Simulation summary

1. half-Heusler MgNiSb: DFT-r2SCAN D_calc 6.19 g cm⁻³, formation energy with respect to competing phases -50 meV per atom, atomisation energy per atom 3.41 eV atom⁻¹, DOS(EF) 0.48 per eV per atom
2. Lu₂MnSn₂(313̄) (C2/m, no. 12): DFT-r2SCAN surface formation energy 1.1 J m-2
3. YCo₂H₆ (P6/mmm, no. 191): DFT-r2SCAN highest magnetic moment on any atom 1.29 μB, magnetization 0.00 T, abs(P(EF)) 0.00 %, E(lowest non-FM order) − E(FM) -18 meV per magnetic atom
4. Tm₅AsS₄ (Immm, no. 71): DFT-r2SCAN formation energy -2.1 eV atom⁻¹
5. scheelite-type scandium vanadate(001): DFT-r2SCAN ionization potential 8.1 eV
6. LaFe₉Si₄ (I4/mcm, no. 140): r²SCAN with spin-orbit coupling, self-consistent K (self-consistent r2SCAN+SOC) -1.03 MJ/m³, magnetocrystalline anisotropy energy (MAE) per magnetic atom from self-consistent r²SCAN calculations -0.1353 meV
7. Li2Ni3Zn4 (P-3m1): DFT-r2SCAN B0 113 GPa
8. Ca₁₃Al₁₄ (C2/m, no. 12): r²SCAN+rVV10 net magnetic moment μ 0.0 μB/atom
9. W₂Cr (Cmcm, no. 63): DFT-r2SCAN net magnetic moment μ 0.0 μB/atom
10. Sc₃TaN₄ (Pm3̄m, no. 221): DFT-r2SCAN D_calc 7.04 g cm⁻³, atomisation energy per atom 6.87 eV atom⁻¹, DOS(EF) 0.195 per eV per atom
11. ZnMnS₂ (P3m1, no. 156): DFT-r2SCAN average volume per atom 21 Å^3/atom
12. Cs₂O (cesium oxide) (Fm3̄m, no. 225): diffusion Monte Carlo on cohesion (with LDA's fixed nodes) diffusion Monte Carlo cohesive energy 2.49 eV atom⁻¹ [lab value: Cs2O (hexagonal, R-3m): cohesive energy = 2.4995 eV per atom (0 K)]
13. Na₃AlAs₂ (Ibam, no. 72): DFT-HSE06 calculated direct band gap 1.75 eV
14. Ti₅Mn₄In (P4/mmm, no. 123): DFT-r2SCAN formation energy -0.2 eV atom⁻¹
15. Mg4Te3Se (Pm-3m): DFT-HSE06 calculated band gap Eg 1.1 eV
16. Sr₂IrO₄ (distrontium iridium tetroxide) (I4/mmm, no. 139): DFT-r2SCAN calculated band gap Eg 0.0 eV [lab value: Sr2IrO4 (I41/acd): band gap = 0.24 eV]
17. Zr₂VN₃ (Immm, no. 71): DFT-r2SCAN shear modulus of elasticity 160 GPa, elastic modulus (E) 393 GPa
18. CuAl₃P₂Se₂ (P4̄m2, no. 115): HSE06, with r²SCAN's spin-orbit correction calculated band gap Eg in the photovoltaic cell 1.88 eV
19. Ca2NI (R-3m), (10-14) surface: r²SCAN+rVV10 ionization potential 4.2 eV
20. realgar (tetraarsenic tetrasulfide): DD-r²SCANH with spin-orbit coupling difference between the lowest direct and fundamental band gaps (E_dir − Eg) in DD-r2SCANH 0.12 eV
21. Fe₁₃Co₂(312) (C2/m, no. 12): DFT-r2SCAN work function Φ 4.9 eV
22. Mg₂MnGa₃ (Cmcm, no. 63): DFT-r2SCAN formation energy -0.2 eV atom⁻¹
23. CuCdGaS₃ (I4̄2d, no. 122): r²SCAN+rVV10 net magnetic moment μ 0.0 μB/atom
24. FeMo₃S₄ (P1̄, no. 2): DFT-r2SCAN net magnetic moment μ 0.0 μB/atom